| formula | case | theory | remark | result |
|---|---|---|---|---|
| OH-terminated amorphous SiO$_{2}$ (4.1 OH nm⁻²) | band of the bend of CH bonded to two C and Hf (mixed with the C-C stretch of CH bonded to two C and Hf; antisymmetric deformation of CH3 bonded to N; the highest in wavenumber of 6 such; 3 modes per cell) at the reacting site before the step O-H* + (O)2Hf(C5H5)(NMe2)* → (O)3Hf(C5H5)* + HNMe2 (earlier: HfCp(NMe2)3 binds at O-H and loses NMe2 as HNMe2, then the grafted group loses NMe2 as HNMe2 to another O-H), 1.5 nm² cell | DFT (PBEsol) | not checked against measurements; one small patch, and a learned potential made the glass; rough, from few k-points | infrared intensity (per cell, summed over both in-plane directions) 17 km/mol |
| β-Si$_{3}$N$_{4}$(0001) surface terminated with 6.0 NH$_{2}$ and 6.0 NH per nm² | band of the rock of NH2 bonded to Si (mixed with the motion of the slab's own bonds; 7 modes per cell) at the reacting site before the step N-H* + MoF6 → N-MoF5* + HF, 1.5 nm² cell | rev-vdW-DF2 | not checked against measurements; other bonds also changed, which the equation doesn't show | infrared intensity (per cell, field normal to the surface) 9.5 km/mol |
| OH-terminated amorphous InGaZnO$_{4}$ (6.9 OH nm⁻²) | band of the bend of OH bonded to two Zn (one mode per cell) at the reacting site before the step O-H* + WF6 → O-WF5* + HF, 1.2 nm² cell | DFT (PBEsol) | not checked against measurements; one small patch, and a learned potential made the glass | infrared intensity (per cell, field normal to the surface) 0.6 km/mol |
| clean Si(001)-(2×1) surface | band of the bend of SiH bonded to two Cl and Ge (the lower in wavenumber of 2 such; one mode per cell) at the reacting site after the step SiH2Cl2(g) → SiHCl2* + H* (at the two atoms of one dimer (bare Si and bare Ge)), 2.4 nm² cell | r²SCAN+rVV10 | not checked against measurements; the product may have lower forms | infrared intensity (per cell, field normal to the surface) 81 km/mol |
| Ge(100)-(2×1):H,SH (one of each per dimer, SH at the same end of every dimer in a row) | band of the torsion of SH bonded to Ge (one mode per cell) at the reacting site after the step S-H* + Hf(NMe2)4 → S-Hf(NMe2)3* + HNMe2, 1.3 nm² cell | rev-vdW-DF2 | not checked against measurements; the product may have lower forms | infrared intensity (per cell, field normal to the surface) 0.0 km/mol |